Computed values

r2SCAN gives orthorhombic Pb2SnS3 (Pmmn, No. 59) (+0.5% biaxial strain in the (001) plane) an energy relative to the unstrained cell of 0.478 meV/atom and a mean in-plane stress, positive in tension of 0.664 GPa. PBEsol gives monoclinic Ca2SrAl2As4 (C2/m, No. 12) (+4.5% shear strain between [001] and [010]) an energy relative to the unstrained cell of 2.576 meV/atom and a shear stress of 0.777 GPa. PET-OMat-S (machine-learned potential) gives stannite Cu2ZnGeS4 (I-42m, No. 121) (+3% uniaxial strain along [001], other dimensions held) an energy relative to the unstrained cell of 5.376 meV/atom and a uniaxial stress, positive in tension of 2.963 GPa. PET-OMat-S (machine-learned potential) predicts that monoclinic Pt3S3TeSe2 (Cm, No. 8) (-1.6% biaxial strain in the (001) plane) (remark: doubtful: it relaxed to a cell whose proportions differ from the given one's by over 8%) has an energy relative to the unstrained cell of 3.316 meV/atom and a mean in-plane stress, positive in tension of -1.482 GPa. r2SCAN+D3(BJ) predicts that hexagonal LaFCl2 (P6_3/mmc, No. 194) (+1.6% biaxial strain in the (0001) plane) has an energy relative to the unstrained cell of 5.513 meV/atom and a mean in-plane stress, positive in tension of 2.428 GPa. PET-OMAD-S (machine-learned potential) predicts that orthorhombic YCo (Cmcm, No. 63) (-1% uniaxial strain along [100]) has an energy relative to the unstrained cell of 0.350 meV/atom and a uniaxial stress, positive in tension of -0.675 GPa. r2SCAN predicts that rhombohedral InGa5B2P8 (R3m, No. 160) (+0.8% uniaxial strain along [0001]) has an energy relative to the unstrained cell of 0.749 meV/atom and a uniaxial stress, positive in tension of 1.619 GPa. PET-MAD-S 1.6 (machine-learned potential) predicts that orthorhombic Ni2Si (-1.5% biaxial strain in the (100) plane) has an energy relative to the unstrained cell of 5.308 meV/atom and a mean in-plane stress, positive in tension of -5.388 GPa. PET-OMAD-S (machine-learned potential) gives D1a MoNi4 (+2% biaxial strain in the (110) plane) an energy relative to the unstrained cell of 8.939 meV/atom and a mean in-plane stress, positive in tension of 6.254 GPa. SevenNet-l3i5 (machine-learned potential) gives Ta2Ni3 (P4/nmm) (-1% biaxial strain in the (001) plane) an energy relative to the unstrained cell of 1.598 meV/atom and a mean in-plane stress, positive in tension of -1.917 GPa. r2SCAN gives BeCdZnSe3 (Imm2) (-3.6% uniaxial strain along [010]) an energy relative to the unstrained cell of 7.854 meV/atom and a uniaxial stress, positive in tension of -3.056 GPa. GFN1-xTB (tight binding) gives orthorhombic Ti2V2CN3 (Cmmm, No. 65) (+3.6% uniaxial strain along [001], other dimensions held) an energy relative to the unstrained cell of 12.51 meV/atom and a uniaxial stress, positive in tension of 12.35 GPa. PET-OMat-S (machine-learned potential) predicts that rhombohedral Ru2CoNi2Al3 (R3m, No. 160) (+1% uniaxial strain along [1-100]) has an energy relative to the unstrained cell of 0.726 meV/atom and a uniaxial stress, positive in tension of 1.821 GPa. EAM (force field) predicts that Co3Ni3Cu2 (Pmn21) (+2.25% shear strain between [010] and [100]) has an energy relative to the unstrained cell of 0.978 meV/atom and a shear stress of 1.230 GPa. SOGGA gives monoclinic Ag2CdGeSe3Te (Cm, No. 8) (-0.5% uniaxial strain along [100]) an energy relative to the unstrained cell of 0.095 meV/atom and a uniaxial stress, positive in tension of -0.221 GPa. GFN1-xTB (tight binding) predicts that SiSn (P-3m1) (-2% uniaxial strain along [11-20]) has an energy relative to the unstrained cell of 2.048 meV/atom and a uniaxial stress, positive in tension of -1.262 GPa. SevenNet-0 (machine-learned potential) gives trigonal Pt2In3 (P-3m1, No. 164) (-3% uniaxial strain along [11-20]) an energy relative to the unstrained cell of 3.366 meV/atom and a uniaxial stress, positive in tension of -1.611 GPa. PET-MAD-S 1.6+D3(BJ) (machine-learned potential) gives trigonal In3AlP3As (P3m1, No. 156) (-2.25% biaxial strain in the (0001) plane, other dimensions held) an energy relative to the unstrained cell of 13.41 meV/atom and a mean in-plane stress, positive in tension of -4.064 GPa. EAM (force field) predicts that orthorhombic Ti3Co5Al4 (Pmm2, No. 25) (+3% biaxial strain in the (010) plane) (remark: doubtful: it relaxed to a cell whose proportions differ from the given one's by over 8%) has an energy relative to the unstrained cell of 11.72 meV/atom and a mean in-plane stress, positive in tension of 3.740 GPa. r2SCAN predicts that monoclinic AgPtCu2 (P2/c, No. 13) (+2% biaxial strain in the (001) plane, other dimensions held) (remark: doubtful) has an energy relative to the unstrained cell of 11.36 meV/atom. EAM (force field) predicts that Pt2Ag5Au5 (Pmmm) (-2% uniaxial strain along [010]) has an energy relative to the unstrained cell of 1.229 meV/atom and a uniaxial stress, positive in tension of -1.196 GPa. rev-vdW-DF2 gives rhombohedral PoSe2 (R-3m, No. 166) (+1% uniaxial strain along [1-100]) an energy relative to the unstrained cell of 0.507 meV/atom and a uniaxial stress, positive in tension of 0.568 GPa. SevenNet-0 (machine-learned potential) predicts that rhombohedral Zr3O (R-3c, No. 167) (+1% biaxial strain in the (11-20) plane) has an energy relative to the unstrained cell of 1.451 meV/atom and a mean in-plane stress, positive in tension of 1.217 GPa. MACE-MPA-0 (machine-learned potential) gives tetragonal LaIr2Zn2 (I4/mmm, No. 139) (+5.4% shear strain between [100] and [001]) an energy relative to the unstrained cell of 1.341 meV/atom and a shear stress of 0.572 GPa.